DFT results

1. gaseous AlMe(NH2)⁻, singlet, anion of: amido(methyl)aluminium: ωB97X-D3(BJ) Hirshfeld charge of the aluminum atom -0.24 e, Hirshfeld charge of the methyl ligand -0.40 e, q_Hirshfeld(NH2 ligand) -0.35 e
2. gaseous AlCl3(PMe3)⁺, doublet, cation of: trichloro(trimethylphosphine)aluminium: ωB97X-D3(BJ) Hirshfeld charge of the aluminum atom 0.47 e, net charge on each Cl atom from Hirshfeld population analysis -0.13 e, Hirshfeld charge on the trimethylphosphine ligand 0.93 e, Hirshfeld spin population on the Al atom 0.07, Hirshfeld spin population on each Cl atom 0.06, Hirshfeld spin population of coordinated trimethylphosphine 0.76